Simulation summary

Formula & Symmetry & System & Theory & Result \\
\hline
Pt3Zn2Al & Cmmm & - & DFT-PBEsol & lowest optical phonon at the zone centre (negative if imaginary) -48.41 cm⁻¹ \\
ordered Ga0.2Al0.8As0.8P0.2 & I-4m2 & - & GFN1-xTB (tight binding) & lowest optical phonon at the zone centre (negative if imaginary) 52.81 cm⁻¹ \\
Pb2ZnSe3 & Cc & at the lattice parameters of Cd2ZnSe3 & SevenNet-0 (machine-learned potential) & lowest optical phonon at the zone centre (negative if imaginary) 18.25 cm⁻¹ \\
GeSi8C & R3m & under an applied pressure of 8 GPa & DFT (r2SCAN) & lowest optical phonon at the zone centre (negative if imaginary) 70.33 cm⁻¹ \\
monoclinic Y2O3 & - & uniaxial [100] strain of +2.25%, laterally clamped & DFT (r2SCAN) & lowest optical phonon at the zone centre (negative if imaginary) 90.45 cm⁻¹ \\
AlB4N5 & Imm2 & - & DFT-PBEsol & lowest optical phonon at the zone centre (negative if imaginary) 292.5 cm⁻¹; mean electronic relative permittivity 4.759; mean lattice thermal conductivity at 300 K 199.5 W/(m K); mean lattice thermal conductivity at 300 K with a single isotope of each element 226.5 W/(m K); long-wavelength refractive index (mean over directions) 2.182 \\
Ca4Bi6O13 & Amm2 & under an applied pressure of 15 GPa & MACE-MPA-0+D3(BJ) (machine-learned potential) & lowest optical phonon at the zone centre (negative if imaginary) 61.43 cm⁻¹ \\
zinc-blende InN & - & +0.8% isotropic strain within the (001) plane & AM05 & lowest optical phonon at the zone centre (negative if imaginary) 430.6 cm⁻¹ \\